Calculated properties

According to r²SCAN, Tc₄HfC₅ (#194) has a volume of 10.3 Å³ per atom.
Experiment gives SrF2 (fluorite, Fm-3m) a surface energy of 0.356 J/m² (controlled cleavage). According to r²SCAN, the cotunnite strontium fluoride (011) surface has a surface energy of 0.61 J/m².
At the r2SCAN+rVV10 level, InAgPo₂ (#122) shows a shear modulus of 10 GPa and a Young's modulus of 27 GPa.
At the r²SCAN level, CoFeY (#74) shows a largest atomic moment of 2.71 μB, a magnetisation of 0.75 T, a size of the spin polarisation at Fermi level of 40 % and a lead of parallel spins over the best other order of 113 meV per magnetic atom.
At the r2SCAN+U+rVV10 level, GeW₂O₇ (#62) shows a magnetic moment of 0.00 μB per atom.
According to a learned potential, harmonic, on a structure that the potential relaxed and DFT didn't, cesium perchlorate (CsClO₄) (#62) has a lowest optical phonon at Γ (negative if imaginary) by a learned potential of 24 cm⁻¹, a highest phonon at Γ without the LO shift by a learned potential of 1195 cm⁻¹, a lowest phonon among the waves that double the cell (negative if imaginary) by a learned potential of 18 cm⁻¹, a most imaginary phonon (negative, or 0 if there is none) by a learned potential of 0 cm⁻¹, a top of the phonon spectrum by a learned potential of 1200 cm⁻¹ and a mean phonon frequency by a learned potential of 439 cm⁻¹.
At the r²SCAN level, RuCoV₂GeAs (#11) shows a bulk modulus of 174 GPa.
According to r²SCAN, the Al₄CoY (211) surface (#51) (no spin) has a surface energy of 1.47 J/m².
At the r²SCAN level, Co3Al (P4/mmm) shows a shear modulus of 110 GPa and a Young's modulus of 275 GPa.
According to r²SCAN, Ca3TiN3 (Cmcm) has a density of 3.02 g/cm³, an energy above competing phases of 103 meV/atom and a cohesive energy of 4.86 eV/atom.
At the r²SCAN level, BeZn₄O₅ (#82) shows a density of 5.50 g/cm³, an energy above competing phases of 33 meV/atom and a cohesive energy of 4.26 eV/atom.
As measured, SrI2 (Pbca) has a density of 4.55 g/cm³ and a cohesive energy of 224.2 kcal/mol. At the r2SCAN+rVV10 level, strontium iodide (SrI₂) (#61) shows a density of 4.59 g/cm³, an energy above competing phases of -691 meV/atom and a cohesive energy of 3.56 eV/atom.
At the HSE06, with r2SCAN's spin-orbit correction level, Al₂CuLiTe₄ (#82) (light: 450, lifetime: 1, gap: HSE06, bands: semilocal) shows a calculated band gap in the cell of 2.47 eV.
At the r²SCAN level, CaBi2SiO6 (P21/c) shows a calculated least direct gap of 3.56 eV.
At the r²SCAN level, the monoclinic thallium gallium diselenide (111) surface (remark: perhaps lowered by a distortion) shows a surface energy of 0.23 J/m².
According to r2SCAN+rVV10, HgCaPoTe (#47) has a calculated band gap of 0.00 eV.
According to r²SCAN, BaB₃C₂N (#51) has a formation energy of -0.47 eV per atom.
At the r²SCAN level, Ba2NiGe2P5 (P4/nmm) shows a volume of 22.1 Å³ per atom.
According to r²SCAN, Al₄Fe (#59) has a magnetic moment of 0.00 μB per atom.
At the HSE06, with r2SCAN's spin-orbit correction level, Bi₂YCs₃Se₆ (#12) (light: 520, lifetime: 1, gap: HSE06, bands: semilocal) shows a calculated band gap in the cell of 1.84 eV.
According to r²SCAN, AgLi₂Na₂Cl₅ (#71) has a formation energy of -1.78 eV per atom.
At the r²SCAN level, NbGdSiN₄ (#33) shows a volume of 14.5 Å³ per atom.
According to r²SCAN, ScCu₅O₄ (#7) has a largest atomic moment of 0.56 μB and a lead of parallel spins over the best other order of -47 meV per magnetic atom.
According to r2SCAN+rVV10, MgSb₂SiTe₆ (#2) has a volume of 31.2 Å³ per atom.
According to r2SCAN+rVV10, ScSb₃S₆ (#11) has a formation energy of -0.76 eV per atom.
At the r²SCAN level, MoSnBaO₆ (#12) shows a density of 4.13 g/cm³, an energy above competing phases of 231 meV/atom and a cohesive energy of 5.34 eV/atom.
At the HSE level, Ba₅TeS₄ (#87) shows a calculated least direct gap of 2.71 eV.
According to r²SCAN, cristobalite-type phosphorus oxynitride (#24) has a calculated least direct gap of 6.27 eV.
According to r²SCAN, Ti₂HfN₄ (#12) has a density of 6.78 g/cm³, an energy above competing phases of 36 meV/atom and a cohesive energy of 6.71 eV/atom.
According to r²SCAN, Ti₃B (#31) has a density of 4.58 g/cm³, an energy above competing phases of 13 meV/atom, a cohesive energy of 5.49 eV/atom and a states at Fermi level of 0.66 per eV per atom.
According to r2SCAN+rVV10, Ga₂Cu₃Sb₃ (#143) has a density of 6.21 g/cm³, an energy above competing phases of 254 meV/atom, a cohesive energy of 3.21 eV/atom and a states at Fermi level of 0.33 per eV per atom.
According to r2SCAN+U+rVV10, MnCs₃Br₅ (#140) (remark: the magnetic order is undecided) has a magnetic moment of 0.56 μB per atom.